{"formula": "ordered Si0.5Ge2.5N4", "sg": "Pm, #6", "case": "neutral V_{Ge} (site 3 of 5), 28-atom cell", "xc": "r²SCAN", "M_tot per cell [Bohr magnetons]": 4, "max. atomic spin moment m_s [Bohr magnetons]": 0.798}
{"formula": "HfSnS4", "sg": "P-3m1", "case": "Bi substituting for Sn, 1 in 4", "xc": "PBE", "remark": "doubtful", "M_tot per cell [Bohr magnetons]": 0.102, "max. atomic spin moment m_s [Bohr magnetons]": 0.011}